Calculated properties

When gaseous Cu(OH)(iPr-amd)⁺ (triplet, cation of: (N,N'-diisopropylacetamidinato)(hydroxo)copper) is calculated with PBE0-D3(BJ)//ωB97X-D3(BJ) (remark: the singlet is spin-contaminated, so the true gap is probably about twice this), the electronic energy of the singlet relative to the triplet is 0.09 eV.